With DFT (PBEsol), we obtain for ZrRh2Li (No. 123) (+1.2% shear strain between [110] and [001]) a density of states within about 0.2 eV of the Fermi energy of 0.455 states/eV per atom, an average vF of 5.025 10⁵ m/s, a total energy per atom referenced to zero strain of 0.476 meV atom⁻¹ and a shear stress σs of 0.866 GPa.
With optB88-vdW, we obtain for Ta2CSi (No. 31) a density of states within about 0.2 eV of the Fermi energy of 0.324 states/eV per atom.
Calculations on Ti3VAl2C2 (P3m1) with DFT (r2SCAN) yield a density of states within about 0.2 eV of the Fermi energy of 0.408 states/eV per atom.
With SOGGA11, we obtain for Rh2CdHg3 (No. 65) (-1.5% uniaxial strain along [010]) a density of states within about 0.2 eV of the Fermi energy of 0.405 states/eV per atom, a total energy per atom referenced to zero strain of 1.235 meV atom⁻¹ and a uniaxial stress (+ tensile, − compressive) of -1.045 GPa.
With hybrid DFT (HSE06), we obtain for VPdS2 (No. 187) a density of states within about 0.2 eV of the Fermi energy of 0.323 states/eV per atom and an average vF of 4.609 10⁵ m/s.
Calculations on ScRh2Ag (No. 123) with BEEF-vdW yield a density of states within about 0.2 eV of the Fermi energy of 1.294 states/eV per atom, an average vF of 2.783 10⁵ m/s, a Voigt–Reuss–Hill shear modulus of 54.78 GPa, a VRH-averaged elastic modulus E of 145.1 GPa, a second-order elastic constant C11 of 185.9 GPa and a second-order elastic constant C12 of 100.0 GPa.
Calculations on BaSrAg2Zn2 (No. 164) with WC (remark: doubtful) yield a density of states within about 0.2 eV of the Fermi energy of 0.612 states/eV per atom.
Calculations on NbPd2Al (P4/mmm) (at 4 GPa) with HISS yield a density of states within about 0.2 eV of the Fermi energy of 0.433 states/eV per atom and an average vF of 6.118 10⁵ m/s.
With r2SCAN+rVV10, we obtain for Sr2Fe2OS2H2 (No. 139) (on the lattice of Sr2Fe2OS2F2) a density of states within about 0.2 eV of the Fermi energy of 0.250 states/eV per atom, a spin polarisation in the vicinity of the Fermi level of -99.61 % and a highest spin moment of any atom of 3.426 μ_B.
Calculations on IrPt (No. 123) with hybrid DFT (HSE06) yield a density of states within about 0.2 eV of the Fermi energy of 1.046 states/eV per atom.
Calculations on CoNi3Cu2 (No. 10) with DFT (r2SCAN) yield a density of states within about 0.2 eV of the Fermi energy of 0.782 states/eV per atom, a spin polarisation in the vicinity of the Fermi level of -60.50 % and a highest spin moment of any atom of 2.087 μ_B.
With DFT (r2SCAN), we obtain for FeIr2Rh (I-4m2) (at 6 GPa) a density of states within about 0.2 eV of the Fermi energy of 0.693 states/eV per atom, an average vF of 4.078 10⁵ m/s, a spin polarisation in the vicinity of the Fermi level of 8.14 % and a highest spin moment of any atom of 3.219 μ_B.
With DFT-LDA, we obtain for Sr2Y (R-3m) (on the lattice of Sr2Ca) a density of states within about 0.2 eV of the Fermi energy of 2.434 states/eV per atom and an average vF of 1.377 10⁵ m/s.
Calculations on TiPtAl2 (No. 123) with rSCAN yield a density of states within about 0.2 eV of the Fermi energy of 0.473 states/eV per atom and an average vF of 5.067 10⁵ m/s.
With hybrid DFT (HSE06), we obtain for ZrNbVN3 (No. 8) a density of states within about 0.2 eV of the Fermi energy of 0.449 states/eV per atom.
With DFT (r2SCAN), we obtain for Ag3BiTe4 (No. 139) a density of states within about 0.2 eV of the Fermi energy of 0.569 states/eV per atom.